Calculated properties

We ran LAK with a full core hole on r2SCAN geometries on an O atom (neighbours Ga at 1.83 Å (which has 4 O), In at 2.13 Å (5 O), In at 2.16 Å (6 O)) in amorphous In-Ga-Zn oxide (In:Ga:Zn = 2:1:1) (defect-free, quenched sample 5, 1 eV broadening, energy scale calibrated to ZnO's measured peak) (remark: such values missed their lab check; a learned potential made the glass) and found that its rising-edge energy at 0.25 Mb in the O K-edge absorption spectrum is 531.83 eV, its O K-edge XAS intensity-weighted average energy (IWAE, 528–548 eV) is 538.19 eV, its position of the 1st of 3 absorption peaks at the O K edge is 533.5 eV, its energy of the 2nd of 3 maxima in the oxygen K-edge X-ray absorption spectrum is 536.6 eV and its O K-edge XANES peak position (peak 3 of 3) is 540.1 eV.

We ran LAK with a full core hole on r2SCAN geometries on an O atom (neighbours Zn at 1.98 Å (which has 4 O), In at 2.10 Å (5 O), In at 2.26 Å (5 O), In at 2.28 Å (5 O)) in amorphous In-Ga-Zn oxide (In:Ga:Zn = 5:1:3) (defect-free, quenched sample 5, 1 eV broadening, energy scale calibrated to ZnO's measured peak) (remark: such values missed their lab check; a learned potential made the glass) and found that its rising-edge energy at 0.25 Mb in the O K-edge absorption spectrum is 531.55 eV, its O K-edge XAS intensity-weighted average energy (IWAE, 528–548 eV) is 538.29 eV, its position of the 1st of 2 absorption peaks at the O K edge is 533.5 eV and its energy of the 2nd of 2 maxima in the oxygen K-edge X-ray absorption spectrum is 539.2 eV.